At the harmonic transition-state theory on r2SCAN+rVV10//rev-vdW-DF2 level, the elementary step CH3CH(CH3)OH* → CH3CH(CH3)O* + H* over Ru(0001) in the presence of 1.3 adsorbed PhEt molecules per nm² (1.59 nm² cell, PhEt: ethylbenzene) (remark: the same calculation in rev-vdW-DF2 missed its lab check on clean surfaces' barriers; any barrier to entering the layer is left out; may be too fast, as any rise to the separated fragments isn't counted) shows a log10 of the reaction probability per collision from the gas (300 °C, if the layer doesn't block it) of -0.1.
According to harmonic transition-state theory on r2SCAN+rVV10//rev-vdW-DF2, the reaction Mo(acac)3* → Mo(acac)2* + acac* on Mo(110) predosed with 4.6 CH3 per nm² (1.75 nm² cell, acac: acetylacetonate) (remark: the same calculation in rev-vdW-DF2 missed its lab check on clean surfaces' barriers; any barrier to entering the layer is left out; may be too fast, as any rise to the separated fragments isn't counted) has a log10 of the reaction probability per collision from the gas (300 °C, if the layer doesn't block it) of 0.0.
At the harmonic transition-state theory on rev-vdW-DF2 level, the reaction Ir(cod)(Cp)* → Ir(Cp)* + cod* on Ir(111) precovered with 7.4 O per nm² (1.61 nm² cell, cod: 1,5-cyclooctadiene) (remark: this method missed its lab check on clean surfaces' barriers; any barrier to entering the layer is left out; DFT didn't follow the whole path; may be too fast, as any rise to the separated fragments isn't counted) shows a log10 of the reaction probability per collision from the gas (300 °C, if the layer doesn't block it) of -4.9.
At the harmonic transition-state theory on rev-vdW-DF2 level, the reaction Rh(acac)3* → Rh(CH3C(O)CHC(CH2)O)(acac)2* + H* on Rh(211) precovered with 5.6 NH per nm² (1.78 nm² cell, acac: acetylacetonate) (remark: this method missed its lab check on clean surfaces' barriers; any barrier to entering the layer is left out; may be too fast, as any rise to the separated fragments isn't counted) shows a log10 of the reaction probability per collision from the gas (300 °C, if the layer doesn't block it) of -0.9.